With HSE06, we obtain for Ta3W5 intermetallic [Cmmm] (remark: without LO-TO splitting) a maximum zone-center phonon frequency (no LO-TO splitting) of 212 cm⁻¹.
With vdW-DF2, we obtain for WOF4 (tungsten oxytetrafluoride) [I4] (remark: without LO-TO splitting) a maximum zone-center phonon frequency (no LO-TO splitting) of 838 cm⁻¹.
With r2SCAN, we obtain for AlAs3In5Sb3 [P3m1] (remark: without LO-TO splitting) a maximum zone-center phonon frequency (no LO-TO splitting) of 349 cm⁻¹.
Calculations on Y2ScInN4 [P4/mmm] (-0.5% biaxial strain in the (001) plane) with PET-MAD-S 1.6 (machine-learned potential) (remark: without LO-TO splitting) yield a maximum zone-center phonon frequency (no LO-TO splitting) of 486 cm⁻¹.
Calculations on Fe2NiSn intermetallic [F-43m] with PBEsol (remark: without LO-TO splitting) yield a maximum zone-center phonon frequency (no LO-TO splitting) of 247 cm⁻¹.
With PBEsol, we obtain for PbBiO2Br [I4mm] (remark: without LO-TO splitting) a maximum zone-center phonon frequency (no LO-TO splitting) of 416 cm⁻¹.
Calculations on BrCl4Cs2IS [I4mm] with PET-MAD-S 1.6 (machine-learned potential) (remark: without LO-TO splitting) yield a maximum zone-center phonon frequency (no LO-TO splitting) of 334 cm⁻¹.
With PBEsol, we obtain for Ta2TiMoSi4 [Pmm2] (remark: without LO-TO splitting) a maximum zone-center phonon frequency (no LO-TO splitting) of 422 cm⁻¹.